Calculated properties

At the r2SCAN+rVV10 + harmonic transition-state theory on rescaled r2SCAN geometries and vibrations level, chlorine interstitial migration in HfC [Fm-3m, no. 225] (resting state: Cl_C + kicked-out C) (remark: not checked against measurements; a lower path may have been missed; most of the impurity would be trapped at vacancies, so a measured diffusivity would be lower) shows a log10 diffusivity (m²/s, T = 100 °C) of -80.5, a log10 diffusivity (m²/s, T = 400 °C) of -48.2, a log10 diffusivity (m²/s, T = 800 °C) of -33.2, a diffusion activation energy Q (from the slope of the Arrhenius plot at 400 °C) of 5.37 eV and a common logarithm of the diffusion frequency factor D₀ in m²/s at 400 °C of -8.0.
At the PBEsol on HSE06 geometries level, titanium substituting for hafnium neighboring lutetium substituting for hafnium in monoclinic HfO2 (charge +2, spin 3/2, about C1 symmetry, nucleus: Lu with 7 O at 2.14 to 2.29 Å, part of the defect, 3.89 Å from the atom with the most spin) shows a spin-up minus spin-down electron count in the atom's Voronoi cell of 0.017 electrons.
At the rev-vdW-DF2//r2SCAN+rVV10 level, the reaction H2Se(g) → SeH* + H* (dissociative adsorption; SeH goes to the Ge adatom and H to the Ge rest atom) at an adatom and the nearest rest atom (bare Ge and bare Ge) on clean Ge(111)-2×2 adatom surface (periodic surface cell, 1.66 nm²) (remark: not checked against measurements) shows an adsorption energy before reaction (negative if bound) of -0.31 eV and an overall reaction energy, from the separated reactants to the product of -1.04 eV.
At the DD-RSH-CAM level, potassium substituting for aluminum in Al2MgO4 spinel shows a distance between K and its nearest neighbor O in the +2 charge state of 2.26 Å, a potassium displacement from the lattice site in the +2 charge state of 0.19 Å, a distance between K and its nearest neighbor O in the +1 charge state of 2.25 Å, a potassium displacement from the lattice site in the +1 charge state of 0.19 Å, a distance between K and its nearest neighbor O in the 0 charge state of 2.26 Å and a potassium displacement from the lattice site in the 0 charge state of 0.17 Å.